First-principles data

Crystal  Symmetry  Method  D(EF) [per eV per atom]
ScMn3Rh4 intermetallic  Im-3m, No. 229  DFT-r2SCAN  0.66